Within HISS, Ge2HgNiY (I-4m2) (+0.75% biaxial strain in the (001) plane) (remark: without LO-TO splitting) is found to have a highest zone-center phonon frequency of 290 cm-1.
Pt3Rh (Pm-3m) was studied in GGA-PBEsol, where its lowest optical phonon at the zone centre (negative if imaginary) equals 132.1 cm⁻¹.
Within r²SCAN, GaHfNbTi (Cmm2) is found to have a density of states within about 0.4 eV of the Fermi level of 1.000 states/eV per atom.
Within r²SCAN, Al2LiO6Ta (Pnnm) is found to have a lowest optical phonon at the zone centre (negative if imaginary) of -285.1 cm⁻¹, a mean electronic relative permittivity of 3.715 and a long-wavelength refractive index (mean over directions) of 1.927.
MgGeN2 (magnesium germanium nitride) (R-3m) was studied in GGA-PBEsol, where its lowest optical phonon at the zone centre (negative if imaginary) equals 213.3 cm⁻¹, its mean electronic relative permittivity equals 6.300, its long-wavelength refractive index (mean over directions) equals 2.510 and its birefringence (extraordinary less ordinary index) equals -0.198.
Li2STe3Tl2 (C2) was studied in optB88-vdW, where its volume equals 32.0 Å³/atom.
Within HISS, Be2CdTe6Zn3 (P1) is found to have a volume of 27.1 Å³/atom.
Within GGA-PBEsol, Li4Sb2Sr (R-3m) is found to have an elastic constant C13 of 9.51 GPa, an elastic constant C33 of 67.23 GPa, an elastic constant C44 of 20.30 GPa, a Poisson's ratio (Hill average) of 0.174, a longitudinal speed of sound in a polycrystal of 4.243 km/s and a transverse speed of sound in a polycrystal of 2.667 km/s.
Within GGA-PBEsol, AlAs3Ga3N (Pmm2) is found to have a volume of 19.4 Å³/atom.
Within r²SCAN, Mg5S4Se (C2/m) is found to have a mean distance from the Mg site to its 6 nearest neighbours of 2.630 Å.
Al3Ca3CoCu2Sr3 (Cm) was studied in r²SCAN+rVV10, where its density of states within about 0.4 eV of the Fermi level equals 0.844 states/eV per atom.
Within optB88-vdW, LuNaPo2 (R-3m) is found to have a formation energy of -1.05 eV/atom.
Ni5SbTe2 (I4/mmm) was studied in SOGGA, where its density of states within about 0.2 eV of the Fermi level equals 0.783 states/eV per atom.
Within LDA, Sr2Au3Si (R-3m) (remark: doubtful: it includes the strain energy of another functional's geometry) is found to have a formation energy of -0.57 eV/atom.
Ag2BaCaZn2 (P-3m1) was studied in WC (remark: doubtful: it includes the strain energy of another functional's geometry), where its formation energy equals -0.26 eV/atom.
Within r²SCAN, MgZn6Te7 (R3m) (remark: without LO-TO splitting) is found to have a highest zone-center phonon frequency of 291 cm-1.